Calculated properties

r2SCAN run on Sn at the (10-11)[1-210] symmetric tilt grain boundary in hcp Ru, substituting for Ru, 7.6 solute atoms per nm² finished: minimum Sn–Ru separation = 2.58 Å, shortest Sn–Sn interatomic distance = 2.70 Å, Bader partial charge on the Sn solute = 0.55 e, grain boundary expansion relative to the clean boundary, measured along the boundary normal = 0.29 Å
r2SCAN run on tin replacing ruthenium at a Σ5 (310)[001] symmetrical tilt boundary in CsCl-structured RuAl, areal solute density 3.55 atoms/nm² finished: minimum Sn–Ru separation = 2.59 Å, minimum Sn–Al separation = 2.68 Å, shortest Sn–Sn interatomic distance = 2.98 Å, grain boundary expansion relative to the clean boundary, measured along the boundary normal = 0.27 Å